Computed values

molybdenum sulfide (MoS2), primary knock-on molybdenum atom, 2H, bonded to 6 S, 150 atoms at 0 K, r2SCAN+rVV10 lattice, kick [-1 0.73 0.27 -0.02], 55° off bond, 0.8 Å impact parameter with the Mo atom 3.1 Å ahead, one run after a 42.8 eV kick / RPBE on r2SCAN geometries (remark: not checked against measurements) / highest potential energy of any trajectory frame, referenced to the ideal crystal 31.20 eV
ordered Si0.5Ge0.5 in F-43m, primary knock-on silicon atom, PKA coordinated by 4 Ge, 144-atom supercell, 0 K, recoil direction [-1 0.15 0.55], 46° from the direction to a bonded neighbor, impact parameter 1.1 Å with the Ge atom 4.5 Å ahead, single trajectory, PKA energy 29.7 eV / RPBE on r2SCAN geometries (remark: not checked against measurements) / highest potential energy of any trajectory frame, referenced to the ideal crystal 21.57 eV
WSe2, recoiling Se atom, 2H polytype, bonded to 3 W, 150-atom cell at 0 K, at r2SCAN+rVV10's lattice, kicked along [0.8 -1 0.2 -0.14], 60° from pointing at a bonded neighbour, on a line that passes 1.5 Å from the Se atom 3.0 Å ahead, one trajectory after a recoil of 15.7 eV / r2SCAN molecular dynamics (remark: may be off, as a trajectory didn't conserve energy well) / potential energy relative to the perfect crystal at 697.46 fs 9.84 eV / potential energy relative to the perfect crystal at 1042.46 fs 8.78 eV
Sb2Te3, primary knock-on antimony atom, tetradymite structure, site with 6 Te neighbours, 140 atoms, T = 0 K, r2SCAN+rVV10 lattice, knock-on along [-0.07 1 -0.93 -0.04] at 44° to the closest bond direction, path passing 2.0 Å from the Sb atom 3.8 Å ahead, one run, E_PKA = 9.95 eV / HSE06 on r2SCAN geometries (remark: not checked against measurements) / highest potential energy of any trajectory frame, referenced to the ideal crystal 7.05 eV